Relaxed structures from a DFT study of a free-standing 0.56 nm diameter [110] nanowire of PtAl2 (Fm-3m); 6 atoms per repeat

They can include metastable forms, forms that only their symmetry keeps from distorting, and reference structures, such as a clean host or a free molecule. Many lattices were held, and may come from another functional.

A wire (4 Al and 2 Pt atoms), relaxed in PBEsol:
6
Lattice="4.172 0 0 0 16.3 0 0 -8.15 14.1162" pbc="T F F"
Al 2.087 3.087 5.35
Al 0 1.637 6.198
Pt 4.171 4.13 6.177
Al 2.086 5.372 6.857
Al 0 4.621 8.566
Pt 2.086 5.603 9.2

A wire (4 Al and 2 Pt atoms), relaxed in r2SCAN:
6
Lattice="4.172 0 0 0 16.3 0 0 -8.15 14.1162" pbc="T F F"
Al 2.086 3.099 5.335
Al 0 1.649 6.175
Pt 0 4.114 6.18
Al 2.086 5.308 6.883
Al 0 4.658 8.556
Pt 2.086 5.623 9.219
